According to SevenNet-0 (machine-learned potential), stannous oxide [Pmn21] (remark: doubtful: it includes the strain energy of another functional's geometry) has an energy relative to the Cmc21 structure of -36.33 meV/atom.